compound; space group; case; expt.; functional; remark; result
Al3B5P8; Pm, no. 6; -; -; PBE+D3(BJ); -; density of states within about 0.4 eV of the Fermi level 0.174 states/eV per atom
Zr2Nb3C2N3; R3m, no. 160; under 12 GPa pressure; -; vdW-DF2; -; volume 11.8 Å³/atom
ordered Na0.5Li0.5NbO3; R3, no. 146; ε_biax = +2% in the (11-20) plane; -; HSE06@PBE; -; theoretical smallest direct gap 4.963 eV
In5AlP5As; P3m1; +1.6% uniaxial strain along [1-100]; -; PBEsol; -; mean transverse strain -0.437 %
cubic perovskite KSnI3; Pm-3m, no. 221; under 6 GPa pressure; -; LDA; -; theoretical band gap 0.00 eV
AsTe; Fm-3m, no. 225; -; -; MACE-MPA-0 (machine-learned potential); -; volume 25.9 Å³/atom
ordered Sc0.75In0.25N; Pmmm, no. 47; applied [100]–[010] shear of +1.5%; -; PET-MAD-S 1.6+D3(BJ) (machine-learned potential); -; "energy relative to the unstrained cell 1.228 meV/atom; shear stress 2.315 GPa"
wurtzite CdSe; -; uniaxial [11-20] strain of +1.5%; -; Stillinger-Weber (force field); -; lowest optical phonon at the zone centre (negative if imaginary) 73.32 cm⁻¹
ordered Hf0.2Zr0.8O2; I4/m, no. 87; ε_biax = +0.5% in the (100) plane; -; PBE; -; volume 11.2 Å³/atom
TaNbMo2Al12; Pmmm; -3.6% uniaxial strain along [100]; -; r2SCAN; -; volume 15.1 Å³/atom
B33 ZrNi; Cmcm; -2.4% biaxial strain in the (001) plane; -; EAM (force field); doubtful: it relaxed to a cell whose proportions differ from the given one's by over 8%; "energy relative to the unstrained cell 11.58 meV/atom; mean in-plane stress, positive in tension -5.168 GPa"
δ-HAlO2; Pmn21, no. 31; under 2.5 GPa pressure; -; PBE+D3; -; theoretical smallest direct gap 6.138 eV
K2NaCr3F12; R-3m, no. 166; -; -; PBE+U; -; magnetic moment 0.17 μB/atom
Li2BiNbO6; R3, no. 146; -; -; PBE; -; "density 5.994 g/cm³; mean distance to the nearest neighbour 1.984 Å; lattice constant a 5.281 Å; lattice constant c 14.17 Å; mean distance from the Bi site to its 6 nearest neighbours 2.138 Å"
SnSi4C5; Imm2; +0.5% biaxial strain in the (001) plane; -; HSE06@PBE; -; theoretical smallest direct gap 1.835 eV
Si5C7; Amm2, no. 38; under 1.5 GPa pressure; -; r2SCAN+rVV10; -; "lattice constant a 6.510 Å; lattice constant b 2.843 Å; lattice constant c 16.43 Å; density 2.452 g/cm³; mean distance to the nearest neighbour 1.604 Å; shortest distance from C to its first shell of neighbours 1.454 Å"
TiSi; F-43m, no. 216; under 12 GPa pressure; TiSi (Pnma) at ambient pressure: band gap 0 eV (metallic, no gap); r2SCAN; doubtful: so small a gap may close between the k-points; theoretical band gap 0.07 eV
HfPt2SSe5; -; 2D form, uniaxial ε = -2% along the shortest lattice translation; -; MACE-MPA-0 (machine-learned potential); -; "energy relative to the unstrained cell 3.126 meV/atom; uniaxial stress, positive in tension -1.309 N/m"
NaI3; I4/mmm, no. 139; -; -; PBE+D3(BJ); -; theoretical band gap 0.00 eV
Mg14MoGa; Amm2; -; -; PBEsol; -; theoretical band gap 0.00 eV
Ti2TaVS8; Cmm2, no. 35; -; -; PBEsol; -; longest distance from V to its first shell of neighbours 2.421 Å
NbWS4; P-6m2, no. 187; ε_biax = +0.5% in the (0001) plane; -; PBE+D3(BJ); without LO-TO splitting; highest zone-center phonon 415 cm-1
HfSSe; -; sheet; -; HSE06@PBE; -; ionization potential 6.20 eV
ordered GeHf0.5Zr0.5O3; R3m, no. 160; under 6 GPa pressure; -; rev-vdW-DF2; -; hole mass (harmonic mean over directions) 1.408 m_e